Computed values

With r2SCAN+U, we obtain for NpCoPb₂O₈ (Cmmm) a n(Pb 6s) per atom summed over filled states of 0.9, a barycentre of the filled part of the Pb 6s band referenced to the valence band edge E_v of -7.35 eV, a n(Pb 6p) per atom summed over filled states of 0.8, a barycentre of the filled part of the Pb 6p band referenced to the valence band edge E_v of -3.82 eV, a n(Co 3d) per atom summed over filled states of 7.1 and a barycentre of the filled part of the Co 3d band referenced to the valence band edge E_v of -2.39 eV.
With r2SCAN, we obtain for AgAsO₃ (R3̄) a K_0 of 128 GPa.
With r2SCAN, we obtain for Zn₂Ni₁₅Ca₂ (R3̄m) an average Bader volume per Ca atom of 12.2 Å³, an average Bader volume per Ni atom of 12.7 Å³ and an average Bader volume per Zn atom of 11.6 Å³.
With r2SCAN, we obtain for AgY₂LiSe₄ (P2/m) an electron density-of-states effective mass of 1.1 m_e, a N_C (300 K) of 3e+19 cm^-3, an energy separation between the two lowest conduction bands of 0.04 eV, a valence-band hole effective mass of 0.63 m_e, a m*_DOS,h of 1.2 m_e and a valence band effective density of states N_v at 300 K of 3.1e+19 cm^-3.
With r2SCAN, we obtain for Y4IrSi3 (Pmm2) (remark: metallic, and in good metals electrons carry most of the heat) a B/G of 1.90, a longitudinal sound velocity of 5.20 km s⁻¹, a speed of sound (transverse waves) of 2.89 km s⁻¹, a mean sound speed of 3.22 km s⁻¹, a Debye characteristic temperature of 343 K and a minimum lattice thermal conductivity κ_min of 0.78 W/(m K).
Calculations on Ni₂SrSi (Pmmn) with r2SCAN yield an average Bader volume per Sr atom of 20.2 Å³, an average Bader volume per Ni atom of 17.1 Å³ and an average Bader volume per Si atom of 19.0 Å³.
Calculations on ordered Na₀.₅Li₀.₅GeF₃ (C2/c) with r2SCAN shifted to the HSE06 gap yield a direct optical absorption onset E_onset at 1 μm⁻¹ of 5.35 eV, a calculated excess of the optical onset over the energy gap of 0.29 eV, a direct optical absorption onset E_onset at 10 μm⁻¹ of 5.46 eV, a linear absorption coefficient (direct transitions, 589 nm) of 0.00 per μm and a maximum theoretical PV efficiency for a 0.5-micrometer-thick absorber (direct absorption only) of 0.0 %.
With r2SCAN, we obtain for Ce3Ni2Sn7 (Cmmm) a ħω_p (intraband, unscreened) of 2.73 eV, a minimum unscreened plasma energy over polarizations of 1.76 eV, a position of the lowest plasmon resonance of 13.56 eV, a plasmonic figure of merit −ε′/ε″ at 633 nm of 0.03, a total solar absorptance of an opaque surface of 41 % and a luminous transmittance of a 10 nm thick film of 22 %.
With r2SCAN, we obtain for CrAlPdO₆ (P4₂nm) an electron effective mass m* of 0.79 m_e.
Calculations on Rh₄Mg₇La₃ (C2/m) with r2SCAN yield a d_NN(Mg–Rh) of 2.67 angstrom and a d_NN(La–Rh) of 2.90 angstrom.
Calculations on Au₂La₅Sb (I4/mcm) with r2SCAN yield a density of states at the Fermi level of 0.93 per eV per atom.
With r2SCAN+rVV10, we obtain for AlAg₂BaTe₄ (I4̄2m) a volume-normalised absorption cross-section of a small spherical particle in water over 400–700 nm of 6.2 μm²/μm³ and a volume-normalised absorption cross-section of a small spherical particle in water over 700–1350 nm of 5.9 μm²/μm³.
Calculations on Ca₂Ba₃Ge₂N₆ (C2/c) with r2SCAN yield a C44 of 30.5 GPa, a C55 of 26.1 GPa, a C66 of 36.6 GPa, a C15 of 3.3 GPa, a C25 of -8.8 GPa and a C35 of 3.6 GPa.
With r2SCAN, we obtain for Ni₆Ca₂SiP (R3̄m) a ρλ product along the least favorable axis of 39.7 ×10⁻¹⁶ Ω m².
Calculations on Ru₆Nb₅Ge (Immm) with r2SCAN yield a d_NN(Ru–Ge) of 2.61 angstrom and a d_NN(Nb–Ru) of 2.65 angstrom.
With r2SCAN + spin-orbit coupling, we obtain for BaPb(SO4)2 (Pmc21) a r2SCAN+SOC band gap of 4.36 eV.